Calculated properties

We ran DFT-PBEsol on Ni1 Si2 Y6 (space group P6̄2m, hexagonal) and found that its volume is 23.6 Å³ per atom.
We ran DFT-r2SCAN on Ga1 Pt2 Ti1 (space group Pmmn, orthorhombic) and found that its lattice constant a is 4.622 Å, its lattice constant b is 5.513 Å and its lattice constant c is 4.714 Å.